Calculations on RbMgSbO4·6H2O (Pmn21, No. 31) with r²SCAN+rVV10 yield a density of 2.65 g/cm³, an energy above competing phases of 51 meV/atom and a cohesive energy of 3.83 eV/atom.

Calculations on Cd2 Se1 Te2 Zn1 (I-4m2, No. 119) with r²SCAN+rVV10 yield a shear modulus of 17 GPa and a Young's modulus of 46 GPa.